With r2SCAN meta-GGA, we obtain for PbSnTi6 (No. 210) (m/n superlattice, m = 2, n = 2) a mean density of states in a window of roughly ±0.4 eV centred on E_F of 1.312 states/eV per atom.

With r2SCAN+SOC, we obtain for RhIrGe2 (No. 26) (m/n superlattice, m = 1, n = 1) a mean density of states in a window of roughly ±0.4 eV centred on E_F of 0.475 states/eV per atom.

With r2SCAN+SOC, we obtain for AgFeY2 (No. 123) a mean density of states in a window of roughly ±0.4 eV centred on E_F of 0.876 states/eV per atom, a max. atomic spin moment m_s of 2.020 μ_B and a largest magnitude of the atomic orbital moment μ_L of 0.048 μ_B.

With DFT-LDA, we obtain for WPtSe4 (No. 166) (m/n superlattice, m = 2, n = 2) a mean density of states in a window of roughly ±0.4 eV centred on E_F of 0.347 states/eV per atom.

With OFR2, we obtain for PbAgLa2 (No. 225) (remark: doubtful: the average over energy may be far from the value at the Fermi level itself, and can even change the other way) a mean density of states in a window of roughly ±0.4 eV centred on E_F of 0.881 states/eV per atom.

With DFT-LDA, we obtain for Zn4CuCa2Ge3 (No. 115) a mean density of states in a window of roughly ±0.4 eV centred on E_F of 0.253 states/eV per atom.

With OFR2, we obtain for Pd2Pt2SiGe (P3m1) (1 + 1 superlattice) a mean density of states in a window of roughly ±0.4 eV centred on E_F of 0.310 states/eV per atom.

Calculations on HfBiSb (Pma2) (2 + 2 superlattice) with GGA-PBEsol (remark: doubtful) yield a mean density of states in a window of roughly ±0.4 eV centred on E_F of 0.359 states/eV per atom.